Task: estimate the vdW-DF-C09 result for Hf8Sn(100) surface (I4/mmm, tetragonal) (18.9 Å thick).
Answer: WF 3.09 eV

Q: What does HSE06 give for a neutral vacant Zr site (13-fold site) in MgZr3Pt2PdIn2 (Cm, monoclinic) (27-atom supercell, referenced to the pure elements) (remark: doubtful: it includes the strain energy of another functional's geometry)?
A: The formation energy is 3.05 eV.

Q: What does HSE06 give for Ta at the Hf position in MgHfZrPd (P4mm, tetragonal) (1 of 8 replaced)?
A: The density of states within about 0.4 eV of the Fermi energy is 0.451 states/eV per atom.

Task: estimate the HSE06+D3(BJ) result for Ga substituting for Zn in CdSnZnO3 (P21/m) (1 in 4) (remark: doubtful: it includes the strain energy of another functional's geometry).
Answer: substitutional energy -0.11 eV

Q: What does r²SCAN give for Pd at the Si position in wurtz-stannite MgCu2SiS4 (1 of 4 replaced)?
A: The substitutional energy is 2.90 eV.

Task: estimate the r²SCAN result for P substituting for Te in Pt2Te (P63/mmc) (1 in 8).
Answer: substitutional energy -0.15 eV

Task: estimate the r2SCAN+D3(BJ)-ATM result for the (010) surface of MgCdSeTe (Cc) (4.4 Å film).
Answer: surface energy per unit area 0.38 J m⁻²

Q: What does WC give for rutile-type RuO2 (remark: doubtful: it includes the strain energy of another functional's geometry)?
A: The heat of formation is -1.11 eV/atom.
In the lab, RuO2 (P42/mnm) shows a formation enthalpy of -305 kJ/mol.

Task: estimate the r2SCAN+SOC result for W at the Pd position in B20 PdAl (1 of 16 replaced).
Answer: density of states within about 0.4 eV of the Fermi energy 0.321 states/eV per atom

Q: What does r2SCAN+SOC give for neutral interstitial H in ordered GaP0.5Sb0.5 (P1, triclinic) (32-atom supercell, referenced to the pure elements) (remark: doubtful: it includes the strain energy of another functional's geometry)?
A: The formation energy is 1.76 eV.

Q: What does HSE06 give for CrMo3C2N2(11-20) surface (P3m1, trigonal) (4.2 Å thick)?
A: The calculated bandgap energy is 0.00 eV.

Q: What does PBEsol give for Ba4Cd2As3P (Cm, monoclinic)?
A: The volume is 31.3 Å3/atom.